Simulation summary

K$_{2}$HgSnSe$_{4}$ in No. 121 was studied in derived from AMSET without the carriers' screening of phonons (r2SCAN's bands fitted to HSE06's, with spin-orbit coupling), and from the phonons' Boltzmann equation (r2SCAN), where its peak p-type ZT at 600 K with the lattice thermal conductivity scaled from 300 K equals 0.45.

Within derived from AMSET without the carriers' screening of phonons (r2SCAN's bands fitted to HSE06's, with spin-orbit coupling), and from the phonons' Boltzmann equation (r2SCAN), HgBeSe$_{2}$ in No. 122 is found to have a peak p-type ZT at 600 K with the lattice thermal conductivity scaled from 300 K of 0.45.

Na5SiAs3 in P21/c was studied in derived from AMSET without the carriers' screening of phonons (r2SCAN's bands fitted to HSE06's, with spin-orbit coupling), and from the phonons' Boltzmann equation (r2SCAN), where its peak p-type ZT at 600 K with the lattice thermal conductivity scaled from 300 K equals 0.323.

KPb in No. 142 was studied in derived from AMSET without the carriers' screening of phonons (r2SCAN's bands fitted to HSE06's, with spin-orbit coupling), and from the phonons' Boltzmann equation (r2SCAN), where its peak p-type ZT at 600 K with the lattice thermal conductivity scaled from 300 K equals 0.593.

Within derived from AMSET without the carriers' screening of phonons (r2SCAN's bands fitted to HSE06's, with spin-orbit coupling), and from the phonons' Boltzmann equation (r2SCAN), AgInS$_{2}$ in No. 33 is found to have a peak p-type ZT at 600 K with the lattice thermal conductivity scaled from 300 K of 0.758.

Bi$_{2}$OS$_{2}$ in No. 129 was studied in derived from AMSET without the carriers' screening of phonons (r2SCAN's bands fitted to HSE06's, with spin-orbit coupling), and from the phonons' Boltzmann equation (r2SCAN+rVV10), where its peak p-type ZT at 600 K with the lattice thermal conductivity scaled from 300 K equals 0.55.

Within derived from AMSET without the carriers' screening of phonons (r2SCAN's bands fitted to HSE06's, with spin-orbit coupling), and from the phonons' Boltzmann equation (r2SCAN+rVV10), InGeTe$_{3}$ in No. 162 is found to have a peak p-type ZT at 600 K with the lattice thermal conductivity scaled from 300 K of 0.555.

Within derived from AMSET without the carriers' screening of phonons (r2SCAN's bands fitted to HSE06's, with spin-orbit coupling), and from the phonons' Boltzmann equation (r2SCAN+rVV10), ZnIn$_{2}$S$_{4}$ in No. 160 is found to have a peak p-type ZT at 600 K with the lattice thermal conductivity scaled from 300 K of 0.241.

Within derived from AMSET without the carriers' screening of phonons (r2SCAN's bands fitted to HSE06's, with spin-orbit coupling), and from the phonons' Boltzmann equation (r2SCAN), Mg2SbN3 in C2/m (temperature: 600, bands: hse06, carriers: holes, doping: 19) is found to have a peak p-type ZT at 600 K with the lattice thermal conductivity scaled from 300 K of 0.177.

2H-LiNbSe$_{2}$ was studied in derived from AMSET without the carriers' screening of phonons (r2SCAN's bands fitted to HSE06's, with spin-orbit coupling), and from the phonons' Boltzmann equation (r2SCAN+rVV10), where its peak p-type ZT at 600 K with the lattice thermal conductivity scaled from 300 K equals 0.179.

Within derived from AMSET without the carriers' screening of phonons (r2SCAN's bands fitted to HSE06's, with spin-orbit coupling), and from the phonons' Boltzmann equation (r2SCAN), AgMg$_{2}$GaTe$_{4}$ in No. 121 is found to have a peak p-type ZT at 600 K with the lattice thermal conductivity scaled from 300 K of 0.415.

Within derived from AMSET without the carriers' screening of phonons (r2SCAN's bands fitted to HSE06's, with spin-orbit coupling), and from the phonons' Boltzmann equation (r2SCAN), NaP in No. 19 is found to have a peak p-type ZT at 600 K with the lattice thermal conductivity scaled from 300 K of 0.261.

ZnIn$_{2}$SnP$_{4}$ in No. 82 (temperature: 600, bands: hse06, carriers: holes, doping: 19) was studied in derived from AMSET without the carriers' screening of phonons (r2SCAN's bands fitted to HSE06's, with spin-orbit coupling), and from the phonons' Boltzmann equation (r2SCAN), where its peak p-type ZT at 600 K with the lattice thermal conductivity scaled from 300 K equals 0.132.

Within derived from AMSET without the carriers' screening of phonons (r2SCAN's bands fitted to HSE06's, with spin-orbit coupling), and from the phonons' Boltzmann equation (r2SCAN+rVV10), In$_{2}$Se$_{3}$ in No. 9 (temperature: 600, bands: hse06, carriers: holes, doping: 19) is found to have a peak p-type ZT at 600 K with the lattice thermal conductivity scaled from 300 K of 0.183.

ZrSiO$_{3}$ in No. 148 was studied in derived from AMSET without the carriers' screening of phonons (r2SCAN's bands fitted to HSE06's, with spin-orbit coupling), and from the phonons' Boltzmann equation (r2SCAN+U+rVV10), where its peak p-type ZT at 600 K with the lattice thermal conductivity scaled from 300 K equals 0.0448.

Na$_{2}$PtO$_{2}$ in No. 71 was studied in derived from AMSET without the carriers' screening of phonons (r2SCAN's bands fitted to HSE06's, with spin-orbit coupling), and from the phonons' Boltzmann equation (r2SCAN), where its peak p-type ZT at 600 K with the lattice thermal conductivity scaled from 300 K equals 0.0339.

Within derived from AMSET without the carriers' screening of phonons (r2SCAN's bands fitted to HSE06's, with spin-orbit coupling), and from the phonons' Boltzmann equation (r2SCAN+rVV10), olivine-type Ca$_{2}$SiSe$_{4}$ is found to have a peak p-type ZT at 600 K with the lattice thermal conductivity scaled from 300 K of 0.122.

Within derived from AMSET without the carriers' screening of phonons (r2SCAN's bands fitted to HSE06's, with spin-orbit coupling), and from the phonons' Boltzmann equation (r2SCAN+rVV10), CuInSiS$_{4}$ in No. 82 is found to have a peak p-type ZT at 600 K with the lattice thermal conductivity scaled from 300 K of 0.148.

InP was studied in derived from AMSET without the carriers' screening of phonons (r2SCAN's bands fitted to HSE06's, with spin-orbit coupling), and from the phonons' Boltzmann equation (r2SCAN), where its peak p-type ZT at 600 K with the lattice thermal conductivity scaled from 300 K equals 0.077.

KLiTe in No. 129 was studied in derived from AMSET without the carriers' screening of phonons (r2SCAN's bands fitted to HSE06's, with spin-orbit coupling), and from the phonons' Boltzmann equation (r2SCAN+rVV10), where its peak p-type ZT at 600 K with the lattice thermal conductivity scaled from 300 K equals 0.103.

Zn2SnO4 in P4122 (temperature: 300) was studied in derived from AMSET without the carriers' screening of phonons (r2SCAN's bands fitted to HSE06's, with spin-orbit coupling), and from the phonons' Boltzmann equation (r2SCAN+rVV10), where its peak p-type ZT at 600 K with the lattice thermal conductivity scaled from 300 K equals 0.067.

Within derived from AMSET without the carriers' screening of phonons (r2SCAN's bands fitted to HSE06's, with spin-orbit coupling), and from the phonons' Boltzmann equation (r2SCAN), Na$_{2}$ZnPtO$_{4}$ in No. 13 (temperature: 600, bands: hse06, carriers: holes, doping: 19) is found to have a peak p-type ZT at 600 K with the lattice thermal conductivity scaled from 300 K of 0.0175.

Ag$_{2}$In$_{2}$Te$_{3}$S in No. 5 was studied in derived from AMSET without the carriers' screening of phonons (r2SCAN's bands fitted to HSE06's, with spin-orbit coupling), and from the phonons' Boltzmann equation (r2SCAN+rVV10), where its peak p-type ZT at 600 K with the lattice thermal conductivity scaled from 300 K equals 0.973.

Within derived from AMSET without the carriers' screening of phonons (r2SCAN's bands fitted to HSE06's, with spin-orbit coupling), and from the phonons' Boltzmann equation (r2SCAN), ternary skutterudite Rh$_{2}$Ge$_{3}$S$_{3}$ in No. 148 is found to have a peak p-type ZT at 600 K with the lattice thermal conductivity scaled from 300 K of 0.097.